{"compound": "beta-gallium(III) oxide", "space_group": "C2/m", "system": "Zn_Ga-C_O complex, lowest-energy configuration for each charge state", "method": "HSE", "remark": "not checked against measurements", "lowest principal value of the elastic dipole tensor for q = +3, EF = E_VBM (positive = expansive) [eV]": 4.2, "middle eigenvalue of the elastic dipole tensor, charge state +3, EF at the valence band maximum (positive for lattice expansion) [eV]": 10.1, "maximum principal elastic dipole, charge +3, EF − E_VBM = 0 (positive for expansion) [eV]": 15.2}
{"compound": "a Ge vacancy near the interface of pseudomorphic Si on Si0.75Ge0.25(001)", "system": "7.5 Å into the Si0.75Ge0.25 from interface 1, at a site bonded to 2 Ge + 2 Si", "method": "HSE", "remark": "one site in one model", "net spin magnetic moment in charge state +1 [Bohr magnetons]": 1, "shortest interatomic distance across the vacant site, Si-Ge, for charge state q = +1 [Å]": 3.76, "maximum Hirshfeld spin moment on a single atom (Ge), charge state +1 [Bohr magnetons]": 0.41}
{"compound": "the reaction Rh(CH2CHCH2)(CO)2* → Rh(CH2CHCH)(CO)2* + H* on Al/Rh-terminated RhAl(110) precovered with 4.0 C2H5 per nm²", "system": "1.01 nm² cell", "method": "r2SCAN+rVV10//rev-vdW-DF2", "remark": "the same calculation in rev-vdW-DF2 missed its lab check on clean surfaces' barriers; the barrier may be too high, as the path starts above the reactants' lowest state; the layer rearranges into a higher form than its reference, and a lower one may exist", "transition-state energy referenced to the vapor-phase reactant [eV]": -1.31, "change in transition-state energy from the clean surface, with both energies relative to the gas [eV]": 0.92}
{"compound": "amorphous In-Zn oxide (In:Zn = 2:1)", "system": "O atom (bonded to 3 In; 3.44 Å from the defect) at an O vacancy holding one H (charge +1; as H on metal; the missing O was bonded to 3 In; nearest metals In at 2.0 Å, In at 2.3 Å, In at 2.4 Å, In at 3.1 Å and In at 3.2 Å)", "method": "LAK on r2SCAN geometries", "remark": "such values missed their lab check; a learned potential made the glass; the structure isn't a minimum in HSE06", "C_Q(¹⁷O) [MHz]": 5.28}